the conversion of Cl2 and SiH(OSiH3)3 to HCl and SiCl(OSiH3)3 in an aqueous medium (un-ionized molecules at 1 M in pure water, without explicit solvation) was studied in ωB97M-V/C-PCM//B3LYP-D4 (remark: checked against only a few measurements), where its Gibbs energy of reaction at 25 °C equals -287.5 kJ/mol.
an MFM capacitor at V = 0 (film: Pca21 Hf0.5Zr0.5O2 (001), both electrodes: W (110)) (10-cation-layer monodomain ordered-alloy film, abrupt interfaces, body-centered cubic tungsten strained to match, cubic fluorite as the polarization reference) was studied in TASK on r²SCAN+rVV10 geometries (remark: the same calculation in r2SCAN+rVV10 missed its lab check; includes any change in the interface's bonding), where its change in the electron barrier on polarization switching (pointing away from the electrode minus toward it) equals -0.53 eV.
Within harmonic transition-state theory on RPBE//rev-vdW-DF2, Ni(iPr-amd)2* → Ni(CH3CH(CH2)NC(CH3)NCH(CH3)CH3)(iPr-amd)* + H* on Al/Ni-terminated NiAl(110) at a CH3 precoverage of 2.4 nm⁻² (1.64 nm² cell, iPr-amd: N,N'-diisopropylacetamidinate) (remark: any barrier to entering the layer is left out; DFT didn't follow the whole path; may be too fast, as any rise to the separated fragments isn't counted) is found to have a log10 of the reaction probability per collision from the gas (300 °C, if the layer doesn't block it) of -27.9.
An O atom (bonded to 3 Ga; 2.84 Å from the defect) at an O vacancy holding one H (charge +1; as H on metal; the missing O was bonded to 1 Ga and 3 Zn; nearest metals Ga at 1.8 Å, Zn at 2.0 Å, Zn at 2.3 Å, Zn at 2.8 Å and Ga at 3.4 Å) in amorphous indium gallium zinc oxide with an atomic ratio of In:Ga:Zn = 1:3:6 was studied in LAK on r²SCAN geometries (remark: such values missed their lab check; a learned potential made the glass), where its quadrupole coupling C_Q of ¹⁷O equals 4.08 MHz.
Y transport along the coincidence interface of Rh(111) with α-Al2O3(0001), Al-terminated (surface cell ratio 3:1, misorientation 30°, ε1 = -2.2% and ε2 = -2.2% in Al2O3) was studied in PBEsol (remark: the same calculation in r2SCAN missed its lab check; an idealized interface; the cell's two interfaces act on each other across the thin layer), where its migration barrier of the pair of substitutional Y and a vacancy on Rh sites (along [-101]) equals 2.36 eV and its migration barrier of the pair of substitutional Y and a vacancy on Rh sites (along [1-21]) equals 2.36 eV.
An O atom (bonded to 1 In and 2 Ga at 1.85 to 2.15 Å) in amorphous In-Ga oxide (In:Ga = 1:2) (defect-free, quenched sample 5) was studied in r²SCAN with semicore states (remark: such values missed their lab check; a learned potential made the glass), where its quadrupole coupling C_Q of ¹⁷O equals 5.59 MHz.
the product complex of the gas-phase protolysis InCp + HCl → InCl + CpH (S = 0) was studied in PW6B95-D3(BJ)//ωB97X-D3(BJ) (remark: not checked against measurements), where its enthalpy at 298 K relative to the separated reactants equals -57.2 kJ/mol.
The reaction Cu* + ZrCl4(g) → [1 Zr in Cu's place, with 2 Cl adsorbed]* + CuCl2(g) at a top Cu atom (originally bonded to 3 O) on unpassivated CuO(111) surface (A = 1.39 nm² per surface cell) was studied in RPBE//r²SCAN+rVV10 (remark: not checked against measurements; a lower magnetic state may exist; its electronic state is in doubt; r2SCAN+rVV10 distorts this crystal's cell), where its reaction energy of the conversion equals -0.25 eV.
Within LAK on r²SCAN geometries, an O atom (bonded to 2 Ga and 1 Zn at 1.87 to 1.92 Å) in a-Ga-Zn-O (cation ratio Ga:Zn = 5:1) (quenched, defect-free, sample ID 4) (remark: such values missed their lab check; a learned potential made the glass) is found to have a quadrupole coupling C_Q of ¹⁷O of 5.04 MHz.
Within HSE06, amorphous indium gallium oxide (In:Ga = 3:1 in atomic ratio) with interstitial oxygen (Fermi energy at E_C, chemical potential set by ½O2) (remark: a learned potential made the glass; not checked against measurements, and a related check on crystals missed) is found to have a standard deviation over sites of the formation energy (charge 0) of 0.16 eV.
Within r²SCAN+rVV10, free-standing TiO2 in the rutile structure (P42/mnm, (110) slab, thickness = 6 cation layers) (2×1 cell with bare faces: 2 Y substituted for Ti, 1 V_O, 38 Å² cell, dopant layer = 2nd cation layer from the surface) (remark: not checked against measurements; the k-mesh can miss a band edge) is found to have an ionisation energy (face near the dopants) of 7.93 eV, an ionisation energy (far face) of 7.69 eV, an electron affinity (face near the dopants) of 5.52 eV, an electron affinity (far face) of 5.28 eV and a calculated band gap (counting any surface states) of 2.41 eV.
Within RPBE//r²SCAN+rVV10, the reaction MgCl2* + DME(g) → MgCl2(DME)* (DME = 1,2-dimethoxyethane) at a top Mg atom (originally bonded to 5 O) on bare MgO(100) (1.41 nm² cell) (remark: not checked against measurements; a state may be metastable) is found to have a reaction energy of the ligand's uptake of 0.19 eV.
hafnium mononitride (HfN) [Fm-3m] ((110)[1-10] shear loading, all other σ_ij = 0) was studied in r2SCAN, where its lowest phonon frequency (over a small supercell's wavevectors without the translations, negative if imaginary, at 7% shear strain) equals 2.35 THz.
A Ga atom (neighbours O at 1.85, 1.87 and 1.88 Å; H at 1.64 Å; nearest metal Zn at 2.96 Å; 1.64 Å from the defect) at an O vacancy holding one H (charge +1; as H on metal; the missing O was bonded to 1 Ga and 3 Zn; nearest metals Ga at 1.8 Å, Zn at 2.0 Å, Zn at 2.3 Å, Zn at 3.1 Å and Ga at 3.4 Å) in a-Ga-Zn-O (cation ratio Ga:Zn = 1:2) was studied in HSE06 on r²SCAN geometries (remark: such values missed their lab check; a learned potential made the glass; includes a lasting rearrangement of the glass; the sign means little, as η is near 1), where its quadrupole coupling C_Q of ⁷¹Ga equals -10.2 MHz and its field-gradient asymmetry η equals 0.90.
The Ge_Si-H_i associate in β-silicon nitride (spin magnetic moments of 1 and 0 μB in charge states -2 and -3, respectively, metastable in charge state -2) was studied in HISS (remark: it has rearranged away from the named sites; one charge is never the lowest (negative U); the pair isn't bound at some charges; such values missed their lab check), where its relaxation energy (charge -2, from the geometry of charge -3) equals 1.54 eV, its Huang Rhys factor (charge -2, from the geometry of charge -3) equals 42, its effective phonon energy (charge -2, along the -2/-3 configuration coordinate) equals 33 meV, its relaxation energy (charge -3, from the geometry of charge -2) equals 1.68 eV, its Huang Rhys factor (charge -3, from the geometry of charge -2) equals 49 and its effective phonon energy (charge -3, along the -2/-3 configuration coordinate) equals 31 meV.
Within ωB97M-V//ωB97X-D3(BJ), the addition reaction W((CH3)3CN)2(N(CH3)2)2 + CH3OH → W((CH3)3CNH)((CH3)3CN)(N(CH3)2)2(CH3O) in the gas phase (remark: not checked against measurements) is found to have an activation enthalpy at 298 K (from separated reactants, singlet path) of 26.1 kJ/mol.